Calculated properties

1. PbZn<sub>4</sub>Se<sub>5</sub> (lead zinc selenide) (I4/mmm, No. 139), at 1.5 GPa: vdW-DF2 (remark: doubtful) density of states within about 0.2 eV of the Fermi level 0.187 states/eV per atom